Simulation summary

[HSE06] rhombohedral Zr₂WV₃ (R3̄m, no. 166), in the Zr₂WMo₃ lattice: average DOS within approximately ±0.2 eV of the Fermi level = 1.715 states/eV per atom
[HISS] tetragonal InGaAsP (P4̄m2, no. 115), -0.75% uniaxial strain parallel to [001]: theoretical minimum vertical band gap = 1.698 eV, ΔE vs. the undeformed cell = 0.352 meV atom⁻¹, stress along the uniaxial loading direction (positive for tension) = -0.630 GPa
[BEEF-vdW] hexagonal Fe₃Al₂Pb (P6̄m2, no. 187): average DOS within approximately ±0.2 eV of the Fermi level = 0.417 states/eV per atom, near-E_F spin polarization = -20.95 %, largest local magnetic moment (spin contribution) = 1.964 Bohr magnetons
[TASK] orthorhombic Ba₂CdO₃ (Immm, no. 71): m_e* = 0.48 m_0
[HSE06] rhombohedral WV₂C₂ (R3̄m, no. 166): ΔE_f = -0.33 eV atom⁻¹
[rVV10] monoclinic In₃Ga₃SSe₅ (Cm, no. 8), biaxially strained by +0.5% in the (001) plane: lowest zone-center optical phonon frequency (negative if imaginary) = 42.31 cm-1
[HSE06] monoclinic CsRbLi₂BrCl₃ (Cm, no. 8): crystal density = 2.885 g cm⁻³, average nearest-neighbor distance ⟨d_NN⟩ = 2.667 Å, lattice parameter a = 15.01 Å, length of lattice vector b = 4.205 Å, cell length c = 7.634 Å, β (conventional cell) = 90.41 °
[PBEsol+DMFT] rhombohedral TiSi₃C₄ (R3m, no. 160): largest paramagnetic-state d-shell local moment at long times = 0.000 Bohr magnetons, largest instantaneous d-shell moment m_inst = 1.466 Bohr magnetons
[PET-OMAD-S (machine-learned potential)] rhombohedral CsLaSe₂ (R3̄m, no. 166): G_VRH = 14.28 GPa, Young's modulus E in the Hill approximation = 37.34 GPa, elastic modulus C11 = 50.67 GPa, elastic modulus C12 = 21.29 GPa, elastic modulus C13 = 22.67 GPa, elastic modulus C33 = 56.67 GPa
[r2SCAN] monoclinic InAl₄SbP₄ (Cm, no. 8): mean nearest-neighbour (NN) distance of antimony for a coordination number of 4 = 2.621 Å, mean nearest-neighbour (NN) distance of phosphorus for a coordination number of 4 = 2.432 Å
[r2SCAN] LaHfN2 (R-3m): crystal density = 10.02 g cm⁻³, average nearest-neighbor distance ⟨d_NN⟩ = 2.353 Å, lattice parameter a = 3.340 Å, cell length c = 17.77 Å, average distance from the La site to its 6 nearest neighbors = 2.624 Å
[PET-OMat-S (machine-learned potential)] orthorhombic B₄P₂AsSb (Amm2, no. 38): ΔE_f = -0.01 eV atom⁻¹
[optB88-vdW] rhombohedral RbBa₂TlI₆ (R3, no. 146): atomic volume = 52.9 Å^3/atom
[r2SCAN] monoclinic Ag₂Al₂Se₃Te (C2, no. 5): ΔE_f = -0.66 eV atom⁻¹
[PBEsol] tetragonal LaIrAs (I4₁md, no. 109), biaxially strained by -2% in the (100) plane (remark: without LO-TO splitting): maximum zone-center phonon frequency (no LO-TO splitting) = 270 cm-1
[LDA] elpasolite (K₂NaAlF₆): theoretical band gap E_g = 6.95 eV